Calculated properties

[PBEsol on HSE06 geometries] Hf0.5Zr0.5O2/SiO2 on Si(001), interstitial H (charge +1; 4.9 Å into the amorphous Hf0.5Zr0.5O2 from the SiO2/Hf0.5Zr0.5O2 interface nearest the channel's upper face; nearest its centre are H at 0.0 Å, O at 1.0 Å and O at 1.8 Å) in a stack (remark: atoms' shifts narrowly missed their lab check; one small model of the interface): initial-state O 1s XPS shift produced by the defect at a single atomic site 1.0 Å from its center = 1.26 eV, initial-state O 1s XPS shift produced by the defect at a single atomic site 1.8 Å from its center = 0.25 eV, initial-state O 1s XPS shift produced by the defect at a single atomic site 2.3 Å from its center = 0.17 eV, initial-state Hf 4f XPS shift produced by the defect at a single atomic site 2.4 Å from its center = 0.15 eV, initial-state O 1s XPS shift produced by the defect at a single atomic site 2.6 Å from its center = 0.09 eV, initial-state Hf 4f XPS shift produced by the defect at a single atomic site 2.6 Å from its center = 0.13 eV
[PBEsol on HSE06 geometries] La-doped HfO₂/SiO₂ dielectric stack on the (001) surface of silicon, Si dangling bond (backed by two Si and one O) with B in place of the Si (charge 0; 1.0 Å into the Si from the Si/SiO2 interface at the channel's lower face; nearest its centre are B at 0.0 Å, O at 1.4 Å and Si at 2.1 Å) in a stack (remark: atoms' shifts narrowly missed their lab check; one small model of the interface): initial-state O 1s XPS shift produced by the defect at a single atomic site 4.2 Å from its center = 0.01 eV
[PBEsol on HSE06 geometries] amorphous HfO2 on amorphous SiO2, interstitial H (charge -1; 5.2 Å into the amorphous HfO2 from the interface; nearest its centre are H at 0.0 Å, Hf at 2.0 Å and Hf at 2.1 Å) in a stack (remark: atoms' shifts narrowly missed their lab check; one small model of the interface; includes a wider rearrangement of the stack): initial-state O 1s XPS shift produced by the defect at a single atomic site 2.4 Å from its center = -0.32 eV, initial-state O 1s XPS shift produced by the defect at a single atomic site 2.5 Å from its center = 0.07 eV, defect-induced O 1s core-level binding energy shift (initial-state approximation, single atom at 3.1 Å from the defect centre, lower-valued of 2 groups there) = -0.43 eV, defect-induced initial-state O 1s binding-energy shift for one atom 3.1 Å from the defect center (higher-valued of 2 site types at that distance) = -0.02 eV, initial-state Hf 4f XPS shift produced by the defect at a single atomic site 3.1 Å from its center = -0.44 eV, initial-state O 1s XPS shift produced by the defect at a single atomic site 3.2 Å from its center = -0.13 eV
[PBEsol on HSE06 geometries] (111)Si/SiO₂ structure (model no. 2), Si dangling bond (backed by three O) (charge 0; spin moment 1 μB; 1.2 Å into the amorphous SiO2 from the interface; nearest its centre are Si at 0.0 Å, O at 1.6 Å and O at 1.6 Å) in a stack (remark: atoms' shifts narrowly missed their lab check; one small model of the interface): initial-state O 1s XPS shift produced by the defect at a single atomic site 3.1 Å from its center = 0.04 eV, initial-state Si 2p XPS shift produced by the defect at a single atomic site 3.2 Å from its center = 0.02 eV, initial-state O 1s XPS shift produced by the defect at a single atomic site 3.4 Å from its center = -0.01 eV, initial-state O 1s XPS shift produced by the defect at a single atomic site 3.5 Å from its center = 0.00 eV, initial-state Si 2p XPS shift produced by the defect at a single atomic site 3.6 Å from its center = 0.01 eV, initial-state O 1s XPS shift produced by the defect at a single atomic site 3.7 Å from its center = 0.01 eV
[PBEsol on r2SCAN geometries] metal-insulator-metal stack (amorphous HfO₂, TaN(001) electrodes, O excess of 4.8 atoms/nm²), H on O's site (1.9 Å into the amorphous HfO2 from the electrode's outer plane; nearest its centre are H at 0.0 Å, Ta at 1.9 Å and Hf at 2.0 Å) in a stack (remark: atoms' shifts narrowly missed their lab check; one small model of the interface; the stack has a lower, rebuilt form; includes a wider rearrangement of the stack; atoms move off their sites): defect-induced O 1s core-level binding energy shift (initial-state approximation, single atom at 2.6 Å from the defect centre, lower-valued of 2 groups there) = -0.14 eV, defect-induced initial-state O 1s binding-energy shift for one atom 2.6 Å from the defect center (higher-valued of 2 site types at that distance) = -0.01 eV, initial-state Hf 4f XPS shift produced by the defect at a single atomic site 2.6 Å from its center = 0.21 eV, initial-state Ta 4f XPS shift produced by the defect at a single atomic site 2.9 Å from its center = -0.27 eV, initial-state N 1s XPS shift produced by the defect at a single atomic site 3.0 Å from its center = 0.57 eV, initial-state O 1s XPS shift produced by the defect at a single atomic site 3.1 Å from its center = -0.07 eV
[PBEsol on HSE06 geometries] amorphous HfO₂ on an amorphous In₃GaZn₂O₈ substrate, O vacancy (charge +2; 0.5 Å into the amorphous In3GaZn2O8 from the interface; nearest its centre are Zn at 2.1 Å, Hf at 2.2 Å and Ga at 2.4 Å) in a stack (remark: atoms' shifts narrowly missed their lab check; one small model of the interface; includes a wider rearrangement of the stack): defect-induced chemical shift of the oxygen 1s binding energy (initial state, one atom, highest value among 3 environments at 2.8 Å from the defect centre) = 0.69 eV, initial-state O 1s XPS shift produced by the defect at a single atomic site 3.0 Å from its center = 0.26 eV, initial-state O 1s XPS shift produced by the defect at a single atomic site 3.1 Å from its center = 0.20 eV, initial-state O 1s XPS shift produced by the defect at a single atomic site 3.2 Å from its center = 0.51 eV, initial-state O 1s XPS shift produced by the defect at a single atomic site 3.3 Å from its center = 0.41 eV, initial-state Hf 4f XPS shift produced by the defect at a single atomic site 3.7 Å from its center = 0.31 eV
[PBEsol on HSE06 geometries] GeO₂/Ge(110), Ge dangling bond (backed by three Ge) (charge -1; 0.5 Å into the Ge from the interface; nearest its centre are Ge at 0.0 Å, Ge at 2.5 Å and Ge at 2.5 Å) in a stack (remark: atoms' shifts narrowly missed their lab check; one small model of the interface): initial-state O 1s XPS shift produced by the defect at a single atomic site 4.2 Å from its center = -0.21 eV
[PBEsol on HSE06 geometries] amorphous SiO₂ with an orthorhombic Hf₀.₅Zr₀.₅O₂(100) overlayer, O vacancy with added H (charge +3; 1.4 Å into the amorphous SiO2 from the interface; nearest its centre are H at 0.0 Å, O at 1.0 Å and O at 1.7 Å) in a stack (remark: atoms' shifts narrowly missed their lab check; one small model of the interface; the alloy is an ordered stand-in; includes a wider rearrangement of the stack; atoms move off their sites; the passivant doesn't stay bonded at the defect): initial-state O 1s XPS shift produced by the defect at a single atomic site 1.0 Å from its center = 2.66 eV, initial-state O 1s XPS shift produced by the defect at a single atomic site 1.7 Å from its center = 1.18 eV, initial-state Si 2p XPS shift produced by the defect at a single atomic site 2.4 Å from its center = 1.17 eV, initial-state O 1s XPS shift produced by the defect at a single atomic site 2.7 Å from its center = 0.81 eV, defect-induced Si 2p core-level binding energy shift (initial-state approximation, single atom at 2.7 Å from the defect centre, lower-valued of 2 groups there) = 0.70 eV, defect-induced initial-state Si 2p binding-energy shift for one atom 2.7 Å from the defect center (higher-valued of 2 site types at that distance) = 0.91 eV